Calculated properties

Task: estimate the RPA+ on HSE06's orbitals result for interstitial Sb diffusion in ZnTe (zinc telluride) (1+ charge state) (remark: this method missed its lab check).
Answer: migration barrier (in all three dimensions) 0.72 eV

Q: What does r2SCAN meta-GGA give for a defect pair of substitutional P on the C site and substitutional N on the C site (P_C–N_C) in 4H-silicon carbide (space group P63mc)?
A: The binding energy (positive if they attract) (N_C(+1) + P_C(+1) → N_C–P_C(+2)) is -0.43 eV.

Task: estimate the HSE06 hybrid DFT result for the monoclinic Ca3CuIrO6(11-1) surface (space group C2/c) (terminated by Ca over CaO2, from the bulk band edges).
Answer: electron affinity 2.1 eV

Q: What does r2SCAN meta-GGA give for the (010) surface of CaV2O6 (space group C2/m) (ending in CaV2O6 over CaV2O6)?
A: The surface energy is 0.7 J/m2.

Q: What does r2SCAN meta-GGA give for the monoclinic NiCo2Se4(001) surface (space group C2/m) (terminated by a half-occupied layer of Se over a half-occupied layer of Ni, a half-occupied layer of Se and Co)?
A: The moment within spheres of topmost atoms (Ni) is 0.21 μB.

Task: estimate the r2SCAN meta-GGA result for the (101) surface of CaCrO4 (space group I41/amd) (ending in O over Cr, O and 2 O).
Answer: filled surface states above valence top 0.79 eV and tensile surface stress averaged over directions 0.6 N/m

Task: estimate the r²SCAN with HSE06 band edges result for Sn on In's site in In4Sn3O12 (space group P1) (site 1a at 0.53 0.29 0.18, in the growth that favours it most) (remark: further charges may be stable; Its formation energy is below zero at every Fermi level, so either the crystal takes up this defect in bulk, or a competing phase that would limit it isn't listed).
Answer: formation energy with Fermi level in mid gap -1.73 eV

Task: estimate the r²SCAN+rVV10 result for a small hole polaron in triclinic C13H8AgF3N2O3S2 (space group P-1).
Answer: trapping energy 0.36 eV, level above valence band 0.83 eV, distortion energy 0.47 eV and hopping barrier 0.20 eV

Q: What does r²SCAN+rVV10 give for ScSe2S (space group Cmcm)?
A: The exfoliation energy is 25.1 meV/Å², the exfoliation energy is 44 meV/atom, the layer states at Fermi level is 0.14 per eV per atom, the layer work function is 5.12 eV and the layer thickness between outermost nuclei is 7.89 Å.

Task: estimate the r²SCAN+rVV10 with HSE06 band edges result for a Sr-on-Cu antisite defect (Sr_Cu) in hexagonal SrCuSb (space group P63/mmc) (in the growth that favours it most).
Answer: formation energy with Fermi level at valence band top (charge +1) 2.91 eV and formation energy with Fermi level at valence band top (charge 0) 3.28 eV

Task: estimate the r²SCAN+rVV10 result for the (100) surface of CrNbS5 (space group P21/m) (ending in S over S and S).
Answer: cleavage energy 27.5 meV/Å² and tensile surface stress averaged over directions 0.3 N/m

Q: What does r²SCAN with HSE06 band edges give for substitutional Sn on the As site (Sn_As) in rhombohedral B6As (boron subarsenide) (space group R-3m) (remark: further charges may be stable)?
A: The zero phonon line (electron capture at charge 0) is 2.13 eV, the relaxation energy (electron capture at charge 0) is 0.19 eV, the mean phonon energy (electron capture at charge 0) is 92 meV, the lower bound on the Huang Rhys factor (electron capture at charge 0) is 2.1, the classical barrier to nonradiative capture (electron capture at charge 0) is 4.89 eV and the emission peak if radiative (electron capture at charge 0) is 1.94 eV.

Q: What does r²SCAN+rVV10 with HSE06 band edges give for an In-on-Ba antisite defect (In_Ba) in monoclinic Ba3In2P4 (space group C2/c) (site 4e at 0 0.1 0.25, in the growth that favours it most) (remark: further charges may be stable)?
A: The formation energy with Fermi level at valence band top (charge +1) is 0.51 eV, the formation energy with Fermi level at valence band top (charge 0) is 1.23 eV and the formation energy with Fermi level at valence band top (charge -1) is 2.04 eV.

Q: What does HSE06 hybrid DFT give for the rhombohedral Ba2La2NiTe2O12(01-12) surface (space group R-3) (terminated by LaO over O, from the bulk band edges)?
A: The electron affinity is 1.6 eV.

Q: What does r2SCAN meta-GGA give for the B33 ZrNi(001) surface (terminated by ZrNi over ZrNi)?
A: The surface energy is 2.1 J/m2.

Q: What does HSE06 hybrid DFT give for Co on Mg's site in K2Mg2AsP (space group P4mm)?
A: The transition level above valence band (0/-1) is 1.80 eV and the transition level below conduction band (0/-1) is 0.47 eV.